First-principles data

Pd2CuIn in P4/mmm, no. 123 by vdW-DF-C09 → near-Fermi-level density of states (DOS, window half-width ≈ 0.2 eV) 0.211 states/eV per atom, Fermi velocity averaged over the Fermi surface 5.950 10⁵ m/s
Y2Al3Si2 in C2/m, no. 12 by r²SCAN → near-Fermi-level density of states (DOS, window half-width ≈ 0.2 eV) 0.280 states/eV per atom, Hill shear modulus 71.45 GPa, VRH Young's modulus 170.1 GPa, Hill-averaged Poisson ratio 0.190, speed of sound (longitudinal, polycrystalline) 6.898 km/s, polycrystalline shear wave velocity 4.267 km/s